{"formula": "TiIr2O5", "sg": "Cc, #9", "xc": "HSEsol", "average volume per atom [Å^3/atom]": 10.6}
{"formula": "ZrPtGe", "sg": "Pnma", "case": "start: HSE06", "xc": "G₀W₀@HSE06 with spin-orbit coupling", "energy margin of the class assignment at the G0W0 level [eV]": 1.10, "E_inv (G0W0, negative for inverted bands) [eV]": -2.17, "lasting inversion energy from one-shot GW [eV]": -1.10}
{"formula": "chalcopyrite silver indium disulfide", "xc": "the relaxation of a second structure type (r2SCAN+rVV10)", "Eg (DFT, α-NaFeO2 structure type) [eV]": 0.35}
{"formula": "ZrNbFe4", "sg": "F-43m", "xc": "DFT (PBEsol)", "G [GPa]": 77, "modulus of elasticity [GPa]": 204}
{"formula": "CuAl2SiTe6", "sg": "P1", "xc": "r2SCAN+rVV10", "density [g/cc]": 4.93, "formation energy with respect to competing phases [meV atom⁻¹]": 49, "E_coh per atom [eV/atom]": 3.42}
{"formula": "YScHfSe5", "sg": "P2/c", "xc": "r2SCAN+rVV10", "average volume per atom [Å^3/atom]": 26.4}
{"formula": "HfFeCo2", "sg": "P4/mmm", "xc": "DFT (r2SCAN)", "density [g/cc]": 10.71, "formation energy with respect to competing phases [meV atom⁻¹]": 156, "E_coh per atom [eV/atom]": 5.28, "density of states at the Fermi level [per eV per atom]": 0.54}
{"formula": "iron monoxide (FeO)", "sg": "C2/c, #15", "xc": "hybrid DFT (HSE06)", "total magnetic moment per atom [Bohr magnetons per atom]": 0.00}
{"formula": "NiGeIrO6", "sg": "P312, #149", "xc": "r2SCAN+U", "computed smallest direct gap [eV]": 0.38}
{"formula": "MgCr(CO3)2", "sg": "P2_1/c, #14", "xc": "r2SCAN+U+rVV10", "maximum local magnetic moment [μ_B]": 3.19, "energy change from FM to the most stable non-FM ordering [meV per magnetic atom]": -1}
{"formula": "Cs4Ag2VPS8", "sg": "P-1", "xc": "hybrid DFT (HSE06)", "density [g/cc]": 3.41, "formation energy with respect to competing phases [meV atom⁻¹]": -6}
{"formula": "Ni4Pd", "sg": "I4/m, #87", "case": "u: 6.6, j: 0.88, double counting: fixed, bands: pbesol, kelvin: 600", "xc": "PBEsol+DMFT at 600 K with U = 6.6 eV, J = 0.88 eV and a fixed double counting, paramagnetic", "gap in the paramagnetic DMFT spectral function [eV]": 0.0, "DMFT quasiparticle mass enhancement m*/mb": 1.93, "DMFT electronic specific heat coefficient per formula unit [mJ/(mol K²)]": 89.6, "largest long-lived local moment along one axis in paramagnetic DMFT [μ_B]": 0.34, "maximum instantaneous local moment along a single axis (DMFT) [μ_B]": 1.04}